Simulation summary

r2SCAN meta-GGA run on Sn4GeSiC2 (space group Pm) (remark: doubtful: the cell and its end members may not have kept one structure) finished: enthalpy of mixing ΔH_mix from the Pm end members Ge5SiC2 and Sn5SiC2 = -26.03 meV atom⁻¹